crystal	space group	system	functional	electron work function [eV]
copper vanadium oxide CuV6O15	P-1	(010) surface, 2 O termination above 3 O	r2SCAN	6.35